DFT results

Formula, Space group, System, Theory, Remark, Result
amorphous HfO2 on single-layer WSe2, -, Hf atom (bonded to 7 O at 2.07 to 2.36 Å; 6.6 Å into the amorphous HfO2 from the interface) in a stack, PBEsol ΔSCF on HSE06+D3(BJ) geometries, atoms' shifts narrowly missed their lab check; one small model of the interface; the frozen core made Hf's shifts 21% too large in test molecules, core-level Hf 4f binding-energy shift (relative to the mean line inside the amorphous HfO2) 0.20 eV; initial-state part of the Hf 4f shift (relative to the mean line inside the amorphous HfO2) 0.22 eV; final-state (screening) part of the Hf 4f shift (relative to the mean line inside the amorphous HfO2) -0.02 eV
amorphous Al2O3 with 7.2 OH per nm², -, "reaction SiH3(nBu) → SiH2(nBu)* + H* (SiH3(nBu) = butylsilane), 1.11 nm² cell, gas at 10 Pa", transition-state theory on optB88-vdW//r2SCAN+rVV10, r2SCAN+rVV10 missed its lab check on sticking probabilities; includes a surface proton's move; one patch of a glass that a learned potential made; the slab has a lower form; with estimated vibrations, log10 of the rate constant of the reaction from the adsorbed state in s⁻¹ (250 °C) 1.6
reaction Ir(acac)3(g) + 45/4 O2(g) → Ir(s) + 9 CO2(g) + 6 CO(g) + 6 H2(g) + 9/2 H2O(g), -, acac: acetylacetonate, rev-vdW-DF2, "this method missed its lab check, putting depositions too far uphill", electronic reaction energy -37.49 eV; reaction free energy with each gas at 1 bar (200 °C) -47.66 eV; reaction free energy with each gas at 1 bar (300 °C) -49.49 eV; reaction free energy with each gas at 1 bar (400 °C) -51.33 eV
InGaZnO4 in a low-density amorphous state at 4.75 g/cm³, -, "Ga atom (bonded to 4 O; to 5 O without the defect; 2.20 Å from the defect) at an O vacancy (charge 0; the missing O was bonded to 1 In, 1 Ga and 2 Zn; nearest metals Zn at 2.1 Å, Ga at 2.2 Å, In at 2.3 Å, Zn at 2.4 Å and Zn at 3.0 Å)", r2SCAN, not checked against measurements; a learned potential made the glass; with the core hole its sign may differ, initial-state Ga 1s binding-energy shift (relative to its element's mean in the defect-free film) 0.07 eV; initial-state Ga 1s binding-energy shift (relative to the same atom without the defect) -0.26 eV
wurtzite Zn0.67Mg0.33O with Sc on 4.17% of the cation sites and compensating vacancies on 2.08% of the cation sites, -, "stress-free, one quasi-random Zn29Mg16Sc2O48 cell", PBEsol, the same calculation in r2SCAN+rVV10 missed its lab check, optical permittivity perpendicular to c 4.00; optical permittivity along c 4.10
"substrate-free ZrO2 film 6 cation layers thick, cut parallel to the (001) plane of the tetragonal P42/nmc crystal", -, "reference cell for hkl: 3.6 × 3.6 × 5.2 Å, adsorbate loading per face: 1 NH3 per 26 Å²", HSE06 on r2SCAN+rVV10 geometries, not checked against measurements, energy of the crystal that it was cut from relative to the bulk monoclinic (P21/c) phase 95.3 meV per cation
Mo(C6H6)2 adsorbed on bare Ru(0001), -, "coverage 0.99 per nm², reacted: split into MoC12H10 (on Ru) and 2 × H (on Ru), 2 Mo-C and 2 C-H bonds opened", rev-vdW-DF2, the same calculation in r2SCAN+rVV10 missed its lab check; other products may be lower, reactive adsorption energy from the gas (negative if exothermic) -3.47 eV
bare W(110) surface, -, "full inhibitor layer of butylsilane (bound by SiH3(nBu) → SiC4H11* + ½ H2), supercell area 1.48 nm², surface density 4.7 molecules per nm²", r2SCAN+rVV10, a denser layer of further products may form, work function 3.40 eV
antipolar orthorhombic (Pbca) HfO2 with Sr on 3.12% of the cation sites and compensating vacancies on 1.56% of the O sites, -, "clamped to the polar phase's (111) plane at -1% biaxial strain, in its own lowest orientation, one quasi-random Hf31SrO63 cell", r2SCAN+rVV10, -, volume per cation site 32.90 Å³; mean in-plane stress (positive if tensile) -2.9 GPa
interstitial O at the asymmetric 52.2° grain boundary (3 -4 0)/(2 -11 10) (Σ75) in CsCl-type RuAl, -, "site ranked 115 of 127 from the most stable by a learned potential, 0.75 solute atoms per nm²", PBEsol + Landauer transport, the same calculation in r2SCAN missed its lab check on pure metals' clean boundaries, specific resistance added to the clean boundary's 0.146 fΩ m²; specific resistance 1.42 fΩ m²; mean electron reflection probability (incident from the (3 -4 0) grain) 66.0 %; mean electron reflection probability (incident from the (2 -11 10) grain) 66.1 %; Landauer conductance per area 0.4634 ×10¹⁵ S/m²
activated complex in the gas-phase protolytic reaction between Zn(C2H5)2 and N2H4 that yields Zn(NH2NH)(C2H5) and C2H6, -, reaction path with spin multiplicity 1, ωB97X-D3(BJ), -, magnitude of the imaginary frequency 1542 cm-1; Zn-H distance (additional bond between the two reactants) 1.85 Å; Zn-H Mayer bond order (additional bond between the two reactants) 0.15; total Hirshfeld charge on the first reactant's atoms 0.07 e
wurtzite GaN, P63mc, "Ge on Ga's site next to a vacancy of Ga, in its lowest form at each charge", HSE06, not checked against measurements, "change in formation energy at a hydrostatic volume change of -1.5% (charge -1, Fermi level at the valence band top) 19 meV; change in formation energy at a hydrostatic volume change of +1.5% (charge -1, Fermi level at the valence band top) -35 meV; change in formation energy at -2% biaxial strain in the (001) plane (charge -1, Fermi level at the valence band top) 18 meV; change in formation energy at +2% biaxial strain in the (001) plane (charge -1, Fermi level at the valence band top) -269 meV; change in formation energy at -1% strain under uniaxial stress along [100] in the most favourable orientation (charge -1, Fermi level at the valence band top) -31 meV; change in formation energy at +1% strain under uniaxial stress along [100] in the most favourable orientation (charge -1, Fermi level at the valence band top) -58 meV"